r2SCAN+rVV10 run on NaNdCoSi (P4/nmm) finished: bulk modulus B0 = 24 GPa
r²SCAN run on Nb2VTe4 (C2/m) finished: bulk modulus B0 = 66 GPa
r2SCAN+U run on spinel MnO2 finished: bulk modulus B0 = 112 GPa; vs expt.: MnO2 (phase not stated): bulk modulus = 340 GPa (polycrystal, adiabatic, Birch-Murnaghan fit, initial density 4.31 g/cm3, shock-wave Hugoniot)
r²SCAN run on Ba3W2O9 (R-3c) finished: bulk modulus B0 = 76 GPa
r2SCAN+rVV10 run on MgHfI3Cl3 (R3) finished: bulk modulus B0 = 15 GPa
r²SCAN run on Os4Ir5 (I4/mmm) finished: bulk modulus B0 = 390 GPa
r²SCAN run on NaAgBeSiS4 (I-4) finished: bulk modulus B0 = 60 GPa
r2SCAN+rVV10 run on Cs2AsTe3 (P21/c) finished: bulk modulus B0 = 15 GPa
r²SCAN run on LaYZr2S6 (P2_1/m) finished: bulk modulus B0 = 90 GPa
r²SCAN run on Ba8Mo8O31(O2) (P1) finished: bulk modulus B0 = 61 GPa
r²SCAN run on CsLiWO4 (Cc) finished: bulk modulus B0 = 25 GPa
r2SCAN+rVV10 run on Y3BiO6 (R-3) finished: bulk modulus B0 = 144 GPa